* baddeleyite (ZrO2), Mo_Zr center, charge +1, spin 1/2, about C1 symmetry, nucleus: O with 1 Mo at 2.09 Å and 3 Zr at 2.19 to 2.34 Å, 2.09 Å from the atom with the most spin: r2SCAN on HSE06 geometries (remark: in a test radical the isotropic part was over 25% off the all-electron value) isotropic part of the ¹⁷O hyperfine tensor -3.52 MHz, uniaxial hyperfine constant b of the oxygen-17 nucleus (A∥ = a + 2b) -5.69 MHz
* orthorhombic hafnium oxide (HfO2) [Pca2_1], Y_Hf center, charge 0, spin 1/2, about C1 symmetry, nucleus: O with 2 Hf at 2.02 to 2.13 Å and 1 Y at 2.43 Å, 2.34 Å from the atom with the most spin: PBEsol on HSE06 geometries (remark: a lower, rearranged state exists; the defect's images may have set the spin's place; the electron may be partly the host's own) isotropic part of the ¹⁷O hyperfine tensor -23.7 MHz, uniaxial hyperfine constant b of the oxygen-17 nucleus (A∥ = a + 2b) -49.9 MHz, ¹⁷O C_Q -4.89 MHz, ∫(ρ↑ − ρ↓) dV over the atom's Voronoi cell 0.326 electrons